We ran r2SCAN+rVV10 on C₁₇H₂₂N₂O₂ (space group P1, No. 1) and found that its electron effective mass m* is 1.90 m₀.

We ran r2SCAN+U on Mg2CrO4 (space group C2/c) and found that its electron effective mass m* is 2.80 m₀.

When MgMn₂O(PO₄)₂ (space group Pnma, No. 62) is calculated with r2SCAN+U, the electron effective mass m* is 1.40 m₀.

We ran r2SCAN+rVV10 on C6H4CsNO3 (space group P21/c) and found that its electron effective mass m* is 6.30 m₀.

When BaSnF₄ (space group Amm2, No. 38) is calculated with r2SCAN meta-GGA, the electron effective mass m* is 0.59 m₀.

We ran r2SCAN meta-GGA on SnSbO₄ (space group Cmmm, No. 65) and found that its electron effective mass m* is 0.71 m₀.

When BaCu₂V₂O₈ (space group P1̄, No. 2) is calculated with r2SCAN meta-GGA, the electron effective mass m* is 7.00 m₀.

We ran r2SCAN meta-GGA on BaSmTcN4 (space group P21/m) and found that its electron effective mass m* is 1.60 m₀.

We ran r2SCAN+rVV10 on Na3Ac2BiS6 (space group C2/m) and found that its electron effective mass m* is 0.82 m₀.

When SrB2Se6 (space group Cmce) is calculated with r2SCAN+rVV10, the electron effective mass m* is 0.91 m₀.

We ran r2SCAN meta-GGA on LiSr₂Al(CN₂)₄ (space group C2/c, No. 15) and found that its electron effective mass m* is 0.87 m₀.

When BiAlO₃ (space group Pcca, No. 54) is calculated with r2SCAN meta-GGA, the electron effective mass m* is 0.40 m₀.

We ran r2SCAN meta-GGA on NbVCo₂Sn₂ (space group Pm, No. 6) and found that its electron effective mass m* is 0.63 m₀.

When Sr3CaMn2O5S2 (space group I-4m2) is calculated with r2SCAN meta-GGA, the electron effective mass m* is 0.91 m₀.

We ran r2SCAN+rVV10 on C₈H₄K₂O₄ (space group P2₁/c, No. 14) and found that its electron effective mass m* is 6.90 m₀.

When ordered Rb₀.₅K₀.₅HCl₂ (space group I422, No. 97) is calculated with r2SCAN meta-GGA, the electron effective mass m* is 0.44 m₀.